When tetrataenite (NiFe) (+1.5% biaxial strain in (001), no Poisson relaxation) is calculated with DFT (PBEsol), the calculated band gap is 0.00 eV.
When Ta2C (tantalum carbide) (P-31m) is calculated with DFT (PBE), the formation energy is -0.60 eV/atom. In the lab, Ta2C (P-3m1) shows a formation enthalpy of -51 kcal/mol (298 K).